tetragonal zinc cyanamide (3 1 0) surface in I4̄2d, outermost layer Zn, subsurface N, from the bulk band edges | HSE06 hybrid DFT | ionization energy 6.85 eV
tetragonal Ga₂TeS₂ (1 1 0) surface in I4₁md, outermost layer Ga, subsurface half a layer of S and Te, from the bulk band edges | HSE06 hybrid DFT | EA 3.07 eV
Pb0.733Sc0.267Se in Fm-3m, random alloy | r2SCAN+rVV10 (remark: The cell didn't keep the structure that is given, since its atoms moved up to 1.1 Å from their sites and it was strained by 9%, so its values are those of a distorted form) | ⟨Pb–Se⟩ bond length 3.22 angstrom | ⟨Sc–Se⟩ bond length 2.77 angstrom
monoclinic Ag₂Al₂Te₃S (1 1 0) surface in C2, outermost layer Ag, subsurface Te and, on the other side, outermost layer Te, subsurface Al, Te and Al | r2SCAN+rVV10 | γ_avg 0.45 J/m^2 | mean tensile surface stress τ (in-plane average) 0.4 N/m